DFT results

[transition-state theory on optB88-vdW//r²SCAN+rVV10] amorphous Al2O3 with 7.2 OH per nm², reaction O-H* + HfCl4 → O-HfCl3* + HCl at a full inhibitor layer of aniline (bound by aniline + OH* → C6H6N* + H2O; 4.5 per nm²), 1.11 nm² cell, gas at 10 Pa (remark: not checked against measurements; from a constrained structure, not a true saddle; one patch of a glass that a learned potential made; other bonds change too; the final products' energy is unknown; the slab has a lower form; with estimated vibrations): log10 of the net rate per site in s⁻¹ at 150 °C, ignoring competing reactions = -56.2, log10 of the net rate per site in s⁻¹ at 250 °C, ignoring competing reactions = -45.5, log10 of the net rate per site in s⁻¹ at 350 °C, ignoring competing reactions = -38.2
[transition-state theory on optB88-vdW//r²SCAN+rVV10] methylated amorphous SiO2 with 2.8 Si-CH3/nm² and 1.4 OH/nm² (model of SiOCH), reaction O-H* + Ta(NMe2)5 → O-Ta(NMe2)4* + HNMe2 (Ta(NMe2)5 = pentakis(dimethylamido)tantalum) at a full inhibitor layer of bis(dimethylamino)dimethylsilane (bound by SiMe2(NMe2)2 + H* → SiC4H12N* + C2H7N; 0.7 per nm²), 1.45 nm² slab cell, gas phase at 10 Pa (remark: not checked against measurements; from a constrained structure, not a true saddle; one patch of a glass that a learned potential made; the slab may have a lower form; with estimated vibrations): log10 of the net rate per site in s⁻¹ at 150 °C, ignoring competing reactions = -2.5, log10 of the net rate per site in s⁻¹ at 250 °C, ignoring competing reactions = -2.4, log10 of the net rate per site in s⁻¹ at 350 °C, ignoring competing reactions = -2.3
[transition-state theory on rev-vdW-DF2//r²SCAN+rVV10] bare TiN(100), reaction Ru(tmm)(CO)3 → Ru(tmm)(CO)2* + CO* (Ru(tmm)(CO)3 = tricarbonyl(trimethylenemethane)ruthenium) at a full inhibitor layer of bis(dimethylamino)dimethylsilane (bound by SiMe2(NMe2)2 → SiC4H12N* + C2H6N*; 1.1 per nm²), 1.78 nm² cell, gas at 10 Pa (remark: not checked against measurements; its electronic state is in doubt; no saddle was found; the product can fall back, so it assumes a further step that takes 1 s; the products lie above the transition state; with estimated vibrations): log10 of the net rate per site in s⁻¹ at 150 °C, ignoring competing reactions = -19.1, log10 of the net rate per site in s⁻¹ at 250 °C, ignoring competing reactions = -18.1, log10 of the net rate per site in s⁻¹ at 350 °C, ignoring competing reactions = -17.3
[transition-state theory on rev-vdW-DF2//r²SCAN+rVV10] clean Pt(111) surface, reaction MoO2Br2 → MoO2Br* + Br*, 1.07 nm² slab cell, gas phase at 10 Pa (remark: this method missed its lab check on sticking probabilities; its electronic state is in doubt; the adsorbed molecule has a nearly broken bond; the product can fall back, so it assumes a further step that takes 1 s): log10 of the net rate per site in s⁻¹ at 150 °C, ignoring competing reactions = 3.2, log10 of the net rate per site in s⁻¹ at 250 °C, ignoring competing reactions = 3.1, log10 of the net rate per site in s⁻¹ at 350 °C, ignoring competing reactions = 1.2, log10 of the net rate per site in s⁻¹ at 450 °C, ignoring competing reactions = -0.8
[transition-state theory on optB88-vdW//r²SCAN+rVV10] a-MoO3 with 4.1 OH/nm² (Mo native oxide model), reaction HfCp(NMe2)3 → Hf(C5H5)(NMe2)2* + NMe2* (HfCp(NMe2)3 = (cyclopentadienyl)tris(dimethylamido)hafnium), 1.46 nm² slab cell, gas phase at 10 Pa (remark: r2SCAN+rVV10 missed its lab check on sticking probabilities; a lower path may exist; an electron probably moves on adsorption; its electronic state is in doubt; one patch of a glass that a learned potential made; the path was followed in a higher electronic state; the product can fall back, so it assumes a further step that takes 1 s; with estimated vibrations): log10 of the net rate per site in s⁻¹ at 150 °C, ignoring competing reactions = 4.0, log10 of the net rate per site in s⁻¹ at 250 °C, ignoring competing reactions = 1.5, log10 of the net rate per site in s⁻¹ at 350 °C, ignoring competing reactions = -1.4, log10 of the net rate per site in s⁻¹ at 450 °C, ignoring competing reactions = -3.5
[transition-state theory on rev-vdW-DF2//r²SCAN+rVV10] clean W(110) surface, reaction Ta(NtBu)(NMe2)3 → Ta(NtBu)(NMe2)2* + NMe2* (Ta(NtBu)(NMe2)3 = (tert-butylimido)tris(dimethylamido)tantalum) at a full inhibitor layer of (dimethylamino)trimethylsilane (bound by SiMe3(NMe2) → SiC5H14N* + ½ H2; 2.0 per nm²), 1.48 nm² slab cell, gas phase at 10 Pa (remark: not checked against measurements; the inhibitors move aside, over an unknown barrier; the product can fall back, so it assumes a further step that takes 1 s; with estimated vibrations): log10 of the net rate per site in s⁻¹ at 150 °C, ignoring competing reactions = -38.7, log10 of the net rate per site in s⁻¹ at 250 °C, ignoring competing reactions = -34.9, log10 of the net rate per site in s⁻¹ at 350 °C, ignoring competing reactions = -32.4
[transition-state theory on optB88-vdW//r²SCAN+rVV10] hydroxylated m-ZrO2(-111) slab carrying 4.5 bridging OH per nm², reaction MoCl5 → MoCl4* + Cl* at a full inhibitor layer of acetic acid (bound by AcOH + OH* → C2H3O2* + H2O; 4.5 per nm²), 1.33 nm² slab cell, gas phase at 10 Pa (remark: not checked against measurements; a higher saddle may lie on the way; a surface atom is drawn up, over an unknown barrier; an unconfirmed saddle; other bonds change too; the product can fall back, so it assumes a further step that takes 1 s; with estimated vibrations): log10 of the net rate per site in s⁻¹ at 250 °C, ignoring competing reactions = -4.4, log10 of the net rate per site in s⁻¹ at 400 °C, ignoring competing reactions = -4.3, log10 of the net rate per site in s⁻¹ at 550 °C, ignoring competing reactions = -5.8
[transition-state theory on rev-vdW-DF2//r²SCAN+rVV10] clean Ru(0001) surface, reaction Ti(NMe2)4 → C8H23N4Ti* + H* (by C-H scission; Ti(NMe2)4 = tetrakis(dimethylamido)titanium) at a full inhibitor layer of acetylacetone (enol) (bound by Hacac → C5H7O2* + ½ H2; 2.5 per nm²), less one molecule per cell,, 1.57 nm² slab cell, gas phase at 10 Pa (remark: not checked against measurements; assumes that the H is carried off; with estimated vibrations): log10 of the net rate per site in s⁻¹ at 150 °C, ignoring competing reactions = -2.1, log10 of the net rate per site in s⁻¹ at 250 °C, ignoring competing reactions = -3.0, log10 of the net rate per site in s⁻¹ at 350 °C, ignoring competing reactions = -3.6
[transition-state theory on r²SCAN+rVV10] amorphous HfO2 with 6.7 OH/nm², reaction O-H* + Hf(NMe2)4 → O-Hf(NMe2)3* + HNMe2 (Hf(NMe2)4 = tetrakis(dimethylamido)hafnium) at a full inhibitor layer of hexafluoroacetylacetone (enol) (bound by Hhfac + OH* → C5HO2F6* + H2O; 2.5 per nm²), 1.19 nm² slab cell, gas phase at 10 Pa (remark: not checked against measurements; a surface atom is drawn up, over an unknown barrier; an unconfirmed saddle; one patch of a glass that a learned potential made; with estimated vibrations): log10 of the net rate per site in s⁻¹ at 150 °C, ignoring competing reactions = -23.0, log10 of the net rate per site in s⁻¹ at 250 °C, ignoring competing reactions = -19.7, log10 of the net rate per site in s⁻¹ at 350 °C, ignoring competing reactions = -17.3
[transition-state theory on rev-vdW-DF2//r²SCAN+rVV10] clean Mo(110) surface, reaction Mo(NtBu)2(NMe2)2 → Mo(NtBu)2(NMe2)* + NMe2* (Mo(NtBu)2(NMe2)2 = bis(tert-butylimido)bis(dimethylamido)molybdenum) at a full inhibitor layer of trimethoxy(propyl)silane (bound by Si(nPr)(OMe)3 → SiC5H13O2* + CH2O* + ½ H2; 2.0 per nm²), 1.54 nm² slab cell, gas phase at 10 Pa (remark: not checked against measurements; a product has no bond to the surface, and might desorb; the inhibitors move aside, over an unknown barrier; the product can fall back, so it assumes a further step that takes 1 s; with estimated vibrations): log10 of the net rate per site in s⁻¹ at 150 °C, ignoring competing reactions = -30.8, log10 of the net rate per site in s⁻¹ at 250 °C, ignoring competing reactions = -27.9, log10 of the net rate per site in s⁻¹ at 350 °C, ignoring competing reactions = -26.5
[transition-state theory on ωB97M-V//r²SCAN+rVV10] Si(100)-(2×1):H with one H per dimer atom, reaction Mo(MeCp)(CO)2(NO) → Mo(MeCp)(CO)(NO)* + CO (Mo(MeCp)(CO)2(NO) = dicarbonyl(methylcyclopentadienyl)(nitrosyl)molybdenum), 1.18 nm² slab cell, gas phase at 10 Pa (remark: r2SCAN+rVV10 missed its lab check on sticking probabilities): log10 of the net rate per site in s⁻¹ at 150 °C, ignoring competing reactions = -11.6, log10 of the net rate per site in s⁻¹ at 250 °C, ignoring competing reactions = -9.6, log10 of the net rate per site in s⁻¹ at 350 °C, ignoring competing reactions = -8.2, log10 of the net rate per site in s⁻¹ at 450 °C, ignoring competing reactions = -7.2
[transition-state theory on optB88-vdW//r²SCAN+rVV10] clean Cu(111) surface, reaction HfCl4 → HfCl3* + Cl* at a full inhibitor layer of 1,2,4-triazole (bound by triazole → C2H2N3* + ½ H2; 5.4 per nm²), 1.48 nm² slab cell, gas phase at 10 Pa (remark: not checked against measurements; from a constrained structure, not a true saddle; the inhibitors move aside, over an unknown barrier; the product can fall back, so it assumes a further step that takes 1 s; with estimated vibrations): log10 of the net rate per site in s⁻¹ at 150 °C, ignoring competing reactions = 1.8, log10 of the net rate per site in s⁻¹ at 250 °C, ignoring competing reactions = 1.6, log10 of the net rate per site in s⁻¹ at 350 °C, ignoring competing reactions = 1.4
[transition-state theory on ωB97M-V//r²SCAN+rVV10] a-Si3N4 with 4.3 NH2/nm² and 4.3 NH/nm², reaction [C2F3O2]* + Hf(NMe2)4 → NMe2* + [C2F3O2]Hf(NMe2)3 (Hf(NMe2)4 = tetrakis(dimethylamido)hafnium) at a full inhibitor layer of CF3COOH (bound by CF3COOH + NH2* → C2O2F3* + NH3; 3.4 per nm²), less one molecule per cell,, 1.16 nm² slab cell, gas phase at 10 Pa (remark: not checked against measurements; an unconfirmed saddle; its edge-sharing tetrahedra may be unusually reactive; one patch of a glass that a learned potential made; the slab has a lower form; with estimated vibrations): log10 of the net rate per site in s⁻¹ at 150 °C, ignoring competing reactions = -21.3, log10 of the net rate per site in s⁻¹ at 250 °C, ignoring competing reactions = -18.4, log10 of the net rate per site in s⁻¹ at 350 °C, ignoring competing reactions = -16.3
[transition-state theory on HSE06-D3(BJ)//r²SCAN+rVV10] amorphous TiO2 with 4.1 OH per nm², reaction [C4H10O3P]H* + Hf(NMe2)4 → [C4H10O3P]Hf(NMe2)3* + HNMe2 (Hf(NMe2)4 = tetrakis(dimethylamido)hafnium) at a full inhibitor layer of butylphosphonic acid (bound by BuPO3H2 + OH* → PC4H10O3* + H2O; 3.4 per nm²), 1.46 nm² cell, gas at 10 Pa (remark: not checked against measurements; from a constrained structure, not a true saddle; one patch of a glass that a learned potential made; the separated products may be too high; with estimated vibrations): log10 of the net rate per site in s⁻¹ at 150 °C, ignoring competing reactions = 4.1, log10 of the net rate per site in s⁻¹ at 250 °C, ignoring competing reactions = 3.6, log10 of the net rate per site in s⁻¹ at 350 °C, ignoring competing reactions = 2.1
[transition-state theory on rev-vdW-DF2//r²SCAN+rVV10] OH-covered Cu2O(100) (5.6 bridging OH per nm²), a model for native Cu oxide, reaction C6H11O* + H2O → C6H12O + OH* at a full inhibitor layer of 3-hexyne (bound by hexyne + H* → C6H11*; 2.8 per nm²), 1.43 nm² slab cell, gas phase at 10 Pa (remark: r2SCAN+rVV10 missed its lab check on layers' densities and losses; the adsorbed and transition states count from slightly different forms of the surface; the reference surface relaxed to a lower form): log10 of the net rate per site in s⁻¹ at 150 °C, ignoring competing reactions = -4.9, log10 of the net rate per site in s⁻¹ at 250 °C, ignoring competing reactions = -3.9, log10 of the net rate per site in s⁻¹ at 350 °C, ignoring competing reactions = -3.1, log10 of the net rate per site in s⁻¹ at 450 °C, ignoring competing reactions = -2.6